formula, case, functional, remark, result
polar orthorhombic (Pca21) ZrO2 with Gd on 6.25% of the cation sites and F on 3.12% of the anion sites, "stress-free, one quasi-random Zr30Gd2O62F2 cell", HSE06, not checked against measurements, cell length a 5.293 Å; lattice parameter b 5.085 Å; unit-cell parameter c 5.113 Å
HfCl4 adsorbed on bare Mo(110), "coverage 0.89 per nm², intact", r2SCAN+rVV10, this method missed its lab check, "energy of adsorption, negative when adsorption is favorable -3.23 eV"